Within r²SCAN, rhombohedral Li<sub>2</sub>BeF<sub>4</sub> (dilithium tetrafluoroberyllate) (space group R-3) is found to have an electron density-of-states effective mass of 0.76 m0, an effective density of states in the conduction band at room temperature of 1.7e+19 cm^-3, an energy separation to the next conduction band of 1.96 eV, a hole mass of 15 m0, a hole DOS mass m<sub>dh</sub> of 21 m0 and a N<sub>V</sub> (300 K) of 2.5e+21 cm^-3. Within r2SCAN+U, Sr4CrTaO8 (space group Cmmm) is found to have an electron density-of-states effective mass of 3.0 m0, an effective density of states in the conduction band at room temperature of 1.3e+20 cm^-3, an energy offset of the next same-spin conduction band of 0.04 eV, a hole mass of 9.0 m0, a hole DOS mass m<sub>dh</sub> of 8.8 m0 and a N<sub>V</sub> (300 K) of 6.6e+20 cm^-3. Within r2SCAN+U, PbFeGe3O7(OH)2·H2O (space group P21/m) is found to have an electron density-of-states effective mass of 0.97 m0, an effective density of states in the conduction band at room temperature of 2.4e+19 cm^-3, an energy offset of the next same-spin conduction band of 0.00 eV, a hole DOS mass m<sub>dh</sub> of 30 m0, a N<sub>V</sub> (300 K) of 4.1e+21 cm^-3 and an energy separation to the next valence band of the same spin of 0.00 eV. Within r²SCAN, triclinic PtAg<sub>2</sub>KF<sub>8</sub> (space group P-1) is found to have an electron density-of-states effective mass of 20 m0, an effective density of states in the conduction band at room temperature of 2.2e+21 cm^-3, an energy offset of the next same-spin conduction band of 1.71 eV, a hole mass of 8.3 m0, a hole DOS mass m<sub>dh</sub> of 8.2 m0 and a N<sub>V</sub> (300 K) of 5.9e+20 cm^-3. Within r2SCAN+rVV10, CdGaAlTeS3 (space group P1) is found to have an electron density-of-states effective mass of 0.26 m0, an effective density of states in the conduction band at room temperature of 3.3e+18 cm^-3, an energy separation to the next conduction band of 0.60 eV, a hole mass of 1.2 m0, a hole DOS mass m<sub>dh</sub> of 3.2 m0 and a N<sub>V</sub> (300 K) of 1.5e+20 cm^-3. Within r2SCAN+rVV10, monoclinic CmSeBr (space group P2<sub>1</sub>/c) is found to have an electron density-of-states effective mass of 9.4 m0, an effective density of states in the conduction band at room temperature of 7.2e+20 cm^-3, an energy offset of the next same-spin conduction band of 0.00 eV, a hole mass of 0.85 m0, a hole DOS mass m<sub>dh</sub> of 3.3 m0 and a N<sub>V</sub> (300 K) of 1.5e+20 cm^-3. monoclinic C<sub>10</sub>H<sub>6</sub>N<sub>2</sub>S<sub>3</sub> (space group P2<sub>1</sub>) was studied in r2SCAN+rVV10, where its electron density-of-states effective mass equals 5.7 m0, its effective density of states in the conduction band at room temperature equals 3.4e+20 cm^-3, its energy separation to the next conduction band equals 0.00 eV, its hole mass equals 4.0 m0, its hole DOS mass m<sub>dh</sub> equals 6.9 m0 and its N<sub>V</sub> (300 K) equals 4.5e+20 cm^-3. Within r²SCAN, orthorhombic PdCa<sub>2</sub>O<sub>3</sub> (space group Immm) is found to have an electron density-of-states effective mass of 1.3 m0, an effective density of states in the conduction band at room temperature of 3.8e+19 cm^-3, an energy separation to the next conduction band of 3.02 eV, a hole mass of 1.6 m0, a hole DOS mass m<sub>dh</sub> of 4.7 m0 and a N<sub>V</sub> (300 K) of 2.6e+20 cm^-3. Cu4SiP8 (space group I41/a) was studied in r²SCAN, where its electron density-of-states effective mass equals 0.75 m0, its effective density of states in the conduction band at room temperature equals 1.6e+19 cm^-3, its energy separation to the next conduction band equals 0.03 eV, its hole mass equals 0.92 m0, its hole DOS mass m<sub>dh</sub> equals 4.1 m0 and its N<sub>V</sub> (300 K) equals 2.1e+20 cm^-3. monoclinic PaLa<sub>2</sub>Cs<sub>2</sub>S<sub>6</sub> (space group C2/m) was studied in r2SCAN+rVV10, where its electron density-of-states effective mass equals 1.5 m0, its effective density of states in the conduction band at room temperature equals 4.7e+19 cm^-3, its energy offset of the next same-spin conduction band equals 0.00 eV, its spin splitting between the conduction band edges equals 0.07 eV, its hole DOS mass m<sub>dh</sub> equals 10 m0 and its N<sub>V</sub> (300 K) equals 8.3e+20 cm^-3. tetragonal GaCd<sub>2</sub>LiS<sub>4</sub> (space group I-42m) was studied in r²SCAN, where its electron density-of-states effective mass equals 0.24 m0, its effective density of states in the conduction band at room temperature equals 2.9e+18 cm^-3, its energy separation to the next conduction band equals 1.55 eV, its hole mass equals 1.1 m0, its hole DOS mass m<sub>dh</sub> equals 2.0 m0 and its N<sub>V</sub> (300 K) equals 7.3e+19 cm^-3. orthorhombic InKSe (space group Cmcm) was studied in r2SCAN+rVV10, where its electron density-of-states effective mass equals 0.40 m0, its effective density of states in the conduction band at room temperature equals 6.4e+18 cm^-3, its energy separation to the next conduction band equals 0.21 eV, its hole mass equals 0.11 m0, its hole DOS mass m<sub>dh</sub> equals 0.46 m0 and its N<sub>V</sub> (300 K) equals 7.8e+18 cm^-3. Within r²SCAN, cubic Mg<sub>2</sub>GeO<sub>4</sub> (magnesium orthogermanate) (space group Fd-3m) is found to have an electron density-of-states effective mass of 0.35 m0, an effective density of states in the conduction band at room temperature of 5.3e+18 cm^-3, an energy separation to the next conduction band of 1.45 eV, a hole mass of 2.5 m0, a hole DOS mass m<sub>dh</sub> of 8.1 m0 and a N<sub>V</sub> (300 K) of 5.8e+20 cm^-3. Within r2SCAN+rVV10, monoclinic AuCeBr<sub>6</sub> (space group C2/m) is found to have an electron density-of-states effective mass of 5.1 m0, an effective density of states in the conduction band at room temperature of 2.9e+20 cm^-3, an energy offset of the next same-spin conduction band of 0.03 eV, a hole mass of 1.8 m0, a hole DOS mass m<sub>dh</sub> of 3.2 m0 and a N<sub>V</sub> (300 K) of 1.5e+20 cm^-3. Within r²SCAN, LiCuUS3 (space group Cmcm) is found to have an electron density-of-states effective mass of 2.5 m0, an effective density of states in the conduction band at room temperature of 1e+20 cm^-3, an energy offset of the next same-spin conduction band of 0.28 eV, a spin splitting between the conduction band edges of 1.01 eV, a hole mass of 6.9 m0 and a hole DOS mass m<sub>dh</sub> of 6.8 m0. monoclinic MoUSrO<sub>6</sub> (space group C2/c) was studied in r2SCAN+U, where its electron density-of-states effective mass equals 33 m0, its effective density of states in the conduction band at room temperature equals 4.8e+21 cm^-3, its energy offset of the next same-spin conduction band equals 0.00 eV, its hole mass equals 5.6 m0, its hole DOS mass m<sub>dh</sub> equals 5.5 m0 and its N<sub>V</sub> (300 K) equals 3.2e+20 cm^-3. Within r2SCAN+rVV10, rhombohedral ScH<sub>2</sub>Br (space group R-3m) is found to have an electron density-of-states effective mass of 3.1 m0, an effective density of states in the conduction band at room temperature of 1.3e+20 cm^-3, an energy separation to the next conduction band of 0.22 eV, a hole mass of 0.11 m0, a hole DOS mass m<sub>dh</sub> of 0.30 m0 and a N<sub>V</sub> (300 K) of 4.1e+18 cm^-3. triclinic Ti<sub>4</sub>La<sub>2</sub>LiNaO<sub>12</sub> (space group P1) was studied in r²SCAN, where its electron density-of-states effective mass equals 2.2 m0, its effective density of states in the conduction band at room temperature equals 8.5e+19 cm^-3, its energy separation to the next conduction band equals 0.09 eV, its hole mass equals 2.8 m0, its hole DOS mass m<sub>dh</sub> equals 3.9 m0 and its N<sub>V</sub> (300 K) equals 1.9e+20 cm^-3. Within r2SCAN+U, orthorhombic MgNiMoO<sub>9</sub>P<sub>2</sub> (space group Pnma) is found to have an electron density-of-states effective mass of 6.6 m0, an effective density of states in the conduction band at room temperature of 4.3e+20 cm^-3, an energy offset of the next same-spin conduction band of 0.00 eV, a spin splitting between the conduction band edges of 1.11 eV, a hole mass of 2.8 m0 and a hole DOS mass m<sub>dh</sub> of 2.8 m0. Within r2SCAN+rVV10, tetragonal C<sub>3</sub>H<sub>6</sub>N<sub>2</sub>O (space group I4<sub>1</sub>/a) is found to have an electron density-of-states effective mass of 8.0 m0, an effective density of states in the conduction band at room temperature of 5.7e+20 cm^-3, an energy separation to the next conduction band of 0.06 eV, a hole mass of 5.3 m0, a hole DOS mass m<sub>dh</sub> of 5.7 m0 and a N<sub>V</sub> (300 K) of 3.4e+20 cm^-3. orthorhombic TiCr<sub>3</sub>La<sub>3</sub>BaO<sub>12</sub> (space group Pmmm) was studied in r2SCAN+U, where its electron density-of-states effective mass equals 8.6 m0, its effective density of states in the conduction band at room temperature equals 6.3e+20 cm^-3, its energy offset of the next same-spin conduction band equals 0.11 eV, its hole mass equals 5.5 m0, its hole DOS mass m<sub>dh</sub> equals 8.5 m0 and its N<sub>V</sub> (300 K) equals 6.2e+20 cm^-3. Within r²SCAN, rock salt lithium bromide (space group Fm-3m) is found to have an electron density-of-states effective mass of 0.36 m0, an effective density of states in the conduction band at room temperature of 5.5e+18 cm^-3, a hole mass of 1.4 m0, a hole DOS mass m<sub>dh</sub> of 8.9 m0, a N<sub>V</sub> (300 K) of 6.7e+20 cm^-3 and a VB1–VB2 splitting of 0.00 eV. trigonal Ca<sub>7</sub>KSi<sub>3</sub>O<sub>12</sub>F<sub>3</sub> (space group P31c) was studied in r²SCAN, where its electron density-of-states effective mass equals 0.60 m0, its effective density of states in the conduction band at room temperature equals 1.2e+19 cm^-3, its energy separation to the next conduction band equals 1.12 eV, its hole mass equals 14 m0, its hole DOS mass m<sub>dh</sub> equals 11 m0 and its N<sub>V</sub> (300 K) equals 9.2e+20 cm^-3. orthorhombic Na<sub>2</sub>CrO<sub>4</sub> (sodium chromate(VI)) (space group Cmcm) was studied in r²SCAN, where its electron density-of-states effective mass equals 6.7 m0, its effective density of states in the conduction band at room temperature equals 4.4e+20 cm^-3, its energy separation to the next conduction band equals 0.00 eV, its hole mass equals 4.0 m0, its hole DOS mass m<sub>dh</sub> equals 3.9 m0 and its N<sub>V</sub> (300 K) equals 1.9e+20 cm^-3. rhombohedral WKCs<sub>2</sub>F<sub>6</sub> (space group R-3m) was studied in r2SCAN+U, where its electron density-of-states effective mass equals 0.31 m0, its effective density of states in the conduction band at room temperature equals 4.2e+18 cm^-3, its energy offset of the next same-spin conduction band equals 1.27 eV, its spin splitting between the conduction band edges equals 0.26 eV, its hole DOS mass m<sub>dh</sub> equals 18 m0 and its N<sub>V</sub> (300 K) equals 1.8e+21 cm^-3. rhombohedral ZrBi<sub>3</sub>Ag<sub>3</sub>Se<sub>8</sub> (space group R-3m) was studied in r2SCAN+rVV10, where its electron density-of-states effective mass equals 0.66 m0, its effective density of states in the conduction band at room temperature equals 1.3e+19 cm^-3, its energy separation to the next conduction band equals 0.03 eV, its hole mass equals 0.23 m0, its hole DOS mass m<sub>dh</sub> equals 0.66 m0 and its N<sub>V</sub> (300 K) equals 1.4e+19 cm^-3. orthorhombic ThSr<sub>2</sub>S<sub>4</sub> (space group Pbam) was studied in r2SCAN+rVV10, where its electron density-of-states effective mass equals 0.85 m0, its effective density of states in the conduction band at room temperature equals 2e+19 cm^-3, its energy separation to the next conduction band equals 0.17 eV, its hole mass equals 2.1 m0, its hole DOS mass m<sub>dh</sub> equals 2.8 m0 and its N<sub>V</sub> (300 K) equals 1.2e+20 cm^-3. triclinic RhCoBaO<sub>6</sub> (space group P1) was studied in r2SCAN+U, where its electron density-of-states effective mass equals 6.4 m0, its effective density of states in the conduction band at room temperature equals 4.1e+20 cm^-3, its energy offset of the next same-spin conduction band equals 0.22 eV, its hole mass equals 7.5 m0, its hole DOS mass m<sub>dh</sub> equals 9.9 m0 and its N<sub>V</sub> (300 K) equals 7.8e+20 cm^-3. Within r²SCAN, cubic SnTlCaNa (space group F-43m) is found to have an electron density-of-states effective mass of 1.2 m0, an effective density of states in the conduction band at room temperature of 3.4e+19 cm^-3, an energy separation to the next conduction band of 0.36 eV, a hole mass of 0.12 m0, a hole DOS mass m<sub>dh</sub> of 1.3 m0 and a N<sub>V</sub> (300 K) of 3.5e+19 cm^-3. tetragonal Tb<sub>4</sub>Si<sub>2</sub>O<sub>7</sub>S<sub>3</sub> (space group I4<sub>1</sub>/amd) was studied in r²SCAN, where its electron density-of-states effective mass equals 1.8 m0, its effective density of states in the conduction band at room temperature equals 5.9e+19 cm^-3, its energy separation to the next conduction band equals 0.19 eV, its hole mass equals 5.0 m0, its hole DOS mass m<sub>dh</sub> equals 3.5 m0 and its N<sub>V</sub> (300 K) equals 1.6e+20 cm^-3. Within r²SCAN, monoclinic AlPO<sub>4</sub> (aluminium orthophosphate) (space group P2<sub>1</sub>) is found to have an electron density-of-states effective mass of 0.57 m0, an effective density of states in the conduction band at room temperature of 1.1e+19 cm^-3, an energy separation to the next conduction band of 2.10 eV, a hole mass of 3.3 m0, a hole DOS mass m<sub>dh</sub> of 6.9 m0 and a N<sub>V</sub> (300 K) of 4.5e+20 cm^-3. SrTaO2N (space group Cc) was studied in r²SCAN, where its electron density-of-states effective mass equals 0.58 m0, its effective density of states in the conduction band at room temperature equals 1.1e+19 cm^-3, its energy separation to the next conduction band equals 0.07 eV, its hole mass equals 0.88 m0, its hole DOS mass m<sub>dh</sub> equals 2.7 m0 and its N<sub>V</sub> (300 K) equals 1.1e+20 cm^-3.